DFT results

DFT-r2SCAN run on Hg3 Rb2 S8 Sn2 [P-1, triclinic] finished: density = 4.762 g/cm³, mean nearest-neighbour distance = 2.538 angstrom, cell parameter a = 6.777 angstrom, cell length b = 7.998 angstrom, unit-cell parameter c = 9.239 angstrom, Rb–neighbour distance averaged over the 9 closest atoms = 3.743 angstrom [experiment: Hg3 Rb2 S8 Sn2 (monoclinic): density 4.77 g/cm³ (from X-ray cell)]
r2SCAN+D3(BJ) run on Sn3GeS4Se2Te2 [Cm] finished: density = 5.147 g/cm³, mean nearest-neighbour distance = 2.567 angstrom, cell parameter a = 12.71 angstrom, cell length b = 7.245 angstrom, unit-cell parameter c = 9.240 angstrom, conventional unit-cell parameter β = 132.6 deg